Calculations on tetragonal Tl$_{2}$GeClBr$_{5}$ (I4mm, No. 107) with GGA-PBEsol yield an electron band mass of 0.23 m_0.